First-principles data

r2SCAN predicts that an In atom (bonded to 6 O; 2.50 Å from the defect) at interstitial H (charge -1; as H on metal; nearest metals Zn at 1.6 Å, Zn at 1.9 Å, In at 2.5 Å, Zn at 2.7 Å and In at 2.8 Å) in a-InGaZnO4 (cooling rate 3 K/ps) (remark: not checked against measurements; a learned potential made the glass; usually not the lowest form at this charge; includes a lasting rearrangement of the glass; without the cell's charged background, about 0.2 eV higher per unit of positive charge; with the core hole its sign may differ) has an In 1s XPS binding energy shift (initial-state approximation) referenced to the mean of all In sites in the defect-free film of 0.09 eV and an initial-state In 1s core-level binding energy shift relative to the same atom in the defect-free structure of 0.07 eV.

PBE0-D3(BJ)//ωB97X-D3(BJ) predicts that gaseous Ag(O2CH) (name: (formato)silver) (remark: not checked against measurements) has a vertical ionisation energy (VIE) of 9.56 eV, an adiabatic IE of 9.23 eV, a vertical electron affinity (VEA) of 1.20 eV, an electron affinity (adiabatic) of 1.39 eV and a VDE of the anion of 1.63 eV.

PBEsol ΔSCF on HSE06 geometries gives a C atom (bonded to 1 C at 1.65 Å and 3 Si at 1.89 to 1.94 Å; 1.1 Å from the defect's centre; 1.3 Å into the 4H-SiC from the interface at the Si face (0001) of 4H-SiC) at a regular C-C bond with added H (charge +1; 0.2 Å into the 4H-SiC from the interface at the Si face (0001) of 4H-SiC) in a stack of SiO2 on the polar faces of 4H-SiC (model 4) (remark: atoms' shifts narrowly missed their lab check; one small model of the interface; the passivant doesn't stay bonded at the defect) an EB(C 1s) − ⟨EB⟩(C 1s inside defect-free 4H-SiC) of 1.30 eV, an initial-state component of the C 1s binding-energy shift, referenced to the average peak position inside pristine 4H-SiC of 1.23 eV and a C 1s final-state shift with respect to the mean line in the interior of pristine 4H-SiC of 0.07 eV.

rev-vdW-DF2 predicts that atomic B adsorbed on Al-terminated θ-CuAl2(001) (remark: this method missed its lab check) has a formation energy ΔEf with respect to gaseous BH3 and H2 of -0.37 eV.